| Formula | Symmetry | Method | Electron band mass [m_e] |
|---|---|---|---|
| rhombohedral MgBe3S2Te2 | R3m | DFT (PBEsol) | 0.38 |